Q: What does r2SCAN give for Cu2V2O7 [#43]?
A: The density ρ is 4.03 g/cm3, the ΔE vs. competing phases is 8 meV atom⁻¹ and the crystal binding energy relative to isolated atoms is 5.25 eV per atom.
In experiments on it, the density is 3.969 g/cm³ (α, single crystal, measured density).

Task: estimate the HSE06 result for Ba2Sc2O5 [#55].
Answer: net magnetic moment μ 0.00 Bohr magnetons per atom

Task: estimate the HSE06 result for Na3VO4 [#31].
Answer: theoretical Eg 5.75 eV

Task: estimate the Meep, on r2SCAN with the gap of HSE06 result for dolomite-type BaSn(BO3)2.
Answer: wire-grid ER (193 nm) 1.8 dB and WGP transmittance T at λ = 193 nm 86 %

Q: What does r2SCAN+rVV10 give for a MgCd4O5(211) slab [#82]?
A: The surface energy σ is 1.30 J/m^2.

Task: estimate the r2SCAN result for an Y4AlN3(21-30) slab [#194].
Answer: surface energy σ 1.43 J/m^2

Q: What does r2SCAN give for Tl5SbO5 [#36]?
A: The density ρ is 9.07 g/cm3, the ΔE vs. competing phases is -44 meV atom⁻¹ and the crystal binding energy relative to isolated atoms is 3.51 eV per atom.

Task: estimate the AMSET without the carriers' screening of phonons (r2SCAN's bands fitted to HSE06's, with spin-orbit coupling) result for Sc2GeTe4 [#12].
Answer: μp at room temperature from AMSET 41 cm²/(V s), maximum p-type power factor at room temperature from AMSET 6.1 μW/(cm K²), p-type Seebeck coefficient S (10¹⁹ cm⁻³, 300 K, AMSET) 247 uV/K, peak p-type ZT at room temperature with an assumed lattice thermal conductivity 0.14, μh (AMSET, 300 K, second-best axis) 29 cm²/(V s) and Fröhlich scattering rate for holes in the pristine material at room temperature 79.8 per ps